Computed values

LAK on r2SCAN geometries gives a Ga atom (bonded to 5 O; 3.28 Å from the defect) at an O vacancy holding one H (charge -1; as H on metal; the missing O was bonded to 3 In and 1 Zn; nearest metals Zn at 1.5 Å, Zn at 1.7 Å, Zn at 1.8 Å, Zn at 2.4 Å and Zn at 3.2 Å) in amorphous InGaZnO4 (a-InGaZnO4) (remark: such values missed their lab check; a learned potential made the glass; metals trap two of the electrons, and in HSE06 such forms are almost never as stable as charge +1; includes a lasting rearrangement of the glass) a C_Q(⁷¹Ga) of -19.3 MHz.